DFT results

According to r2SCAN meta-GGA, Ni<sub>3</sub>Si (trinickel silicide) (space group Pm-3m) (Cu3Au-type (L1_2), tensile loading in the [110] direction, zero transverse and shear stresses) has a bond distance r_Ni–Si (bond with the largest elongation, ε<sub>tensile</sub> = 0%) of 2.448 angstrom, a bond distance r_Ni–Si (bond with the largest elongation, ε<sub>tensile</sub> = 1%) of 2.473 angstrom and a bond distance r_Ni–Si (bond with the largest elongation, ε<sub>tensile</sub> = 2.5%) of 2.510 angstrom.